DFT results

## grain boundary diffusion of O along the Σ3(111)[11̄0] symmetric tilt boundary of fcc Cu
DFT (PBEsol) results
remark: the same calculation in r2SCAN missed its lab check
segregation energy from its most stable site in bulk Cu (negative if bound): -0.09 eV